First-principles data

According to r²SCAN, Sm2Rh2Cd (P4/mbm, No. 127) has a D_calc of 9.44 g/cc, an energy relative to competing phases of 20 meV/atom and a DOS at the Fermi level of 0.62 per eV per atom.
According to r²SCAN, scandium vanadate (ScVO4) (P2/c, No. 13) has a D_calc of 4.34 g/cc, an energy relative to competing phases of 57 meV/atom and an E_coh of 6.43 eV/atom. Experimentally, ScVO4 (I41/amd) has a density of 3600 kg/m³.
According to r2SCAN+U, Li3Co5O8 (R-3m, No. 166) has a D_calc of 5.38 g/cc.
At the r2SCAN+rVV10 level, TiFe2BeP (P4/nmm, No. 129) (ISPIN = 1) shows a D_calc of 5.94 g/cc, an E_coh of 4.86 eV/atom and a DOS at the Fermi level of 0.841 per eV per atom.
According to r²SCAN, NbNSe (Pmmn, No. 59) has a D_calc of 5.31 g/cc, an energy relative to competing phases of 24 meV/atom and a DOS at the Fermi level of 0.014 per eV per atom.
According to GGA-PBE, wolframite-type iron tungstate has a D_calc of 7.48 g/cc, an energy relative to competing phases of 45 meV/atom and an E_coh of 6.07 eV/atom. Experimentally, it has a density of 7.52 g/cm³ (ferberite (wolframite type), 298 K, X-ray density, X-ray diffraction).
At the r²SCAN level, ZrNi2Ge2 (I4/mmm, No. 139) shows a D_calc of 8.02 g/cc, an E_coh of 5.13 eV/atom and a DOS at the Fermi level of 0.53 per eV per atom.
At the GGA-PBE level, TbCd2 (P6/mmm) shows a D_calc of 8.57 g/cc, an energy relative to competing phases of -27 meV/atom and a DOS at the Fermi level of 0.72 per eV per atom.
According to GGA-PBE, WOs2 (Cmcm) has a D_calc of 20.96 g/cc, an energy relative to competing phases of 67 meV/atom, an E_coh of 8.39 eV/atom and a DOS at the Fermi level of 0.75 per eV per atom.
At the r2SCAN+rVV10 level, BeCN2 (R3m, No. 160) shows a D_calc of 2.28 g/cc, an energy relative to competing phases of 58 meV/atom and an E_coh of 5.81 eV/atom.
At the HSE level, K2BaAs2 (I4/mmm, No. 139) shows a D_calc of 3.70 g/cc.
According to r²SCAN, Heusler Cu2HfAl (Fm-3m, No. 225) has a D_calc of 9.45 g/cc, an E_coh of 4.79 eV/atom and a DOS at the Fermi level of 0.28 per eV per atom.
At the r2SCAN+rVV10 level, Co5Se4I2 (P-4m2, No. 115) shows a D_calc of 5.65 g/cc, an energy relative to competing phases of 93 meV/atom and an E_coh of 3.71 eV/atom.
At the r2SCAN+U+rVV10 level, Ruddlesden-Popper Sr3Cr2O7 shows a D_calc of 5.46 g/cc and an energy relative to competing phases of -4 meV/atom.
At the r2SCAN+D4 level, SbSCl7 (Fmm2, No. 42) shows a D_calc of 2.44 g/cc and an energy relative to competing phases of 79 meV/atom.
According to r2SCAN+rVV10, tellurium trioxide (TeO3) (Cmcm, No. 63) has a D_calc of 5.73 g/cc, an energy relative to competing phases of 130 meV/atom and an E_coh of 3.65 eV/atom. As measured, TeO3 (α) has a density of 5.07 g/cm³.
At the r2SCAN+rVV10 level, Cs2Al2As2O7 (Imm2, No. 44) shows a D_calc of 4.01 g/cc, an energy relative to competing phases of -27 meV/atom and an E_coh of 5.05 eV/atom.
According to GGA-PBE, ThAuIn (P63mc, No. 186) has a D_calc of 11.77 g/cc, an energy relative to competing phases of -36 meV/atom, an E_coh of 4.47 eV/atom and a DOS at the Fermi level of 0.26 per eV per atom.
According to r2SCAN+rVV10, rhombohedral perovskite cesium germanium chloride has a D_calc of 3.37 g/cc and an E_coh of 3.35 eV/atom. Experiment gives CsGeCl3 (hexagonal) a density of 3.15 g/cm³ (298 K).
At the r2SCAN+rVV10 level, IrSbP (Pc, No. 7) shows a D_calc of 10.34 g/cc, an energy relative to competing phases of 86 meV/atom and an E_coh of 5.20 eV/atom.
According to r²SCAN, Ni2TeO6 (P312) has a D_calc of 6.20 g/cc, an energy relative to competing phases of 17 meV/atom and an E_coh of 4.21 eV/atom.
At the r2SCAN+rVV10 level, HgIBr (Cmc21) shows a D_calc of 6.32 g/cc, an energy relative to competing phases of 6 meV/atom and an E_coh of 1.66 eV/atom.
At the r2SCAN+rVV10 level, RbNaSb2O6 (P-31m, No. 162) shows a D_calc of 4.55 g/cc, an energy relative to competing phases of 53 meV/atom and an E_coh of 4.24 eV/atom.
At the r²SCAN level, SrSn2P2 (P-3m1, No. 164) shows a D_calc of 4.59 g/cc and an E_coh of 3.59 eV/atom.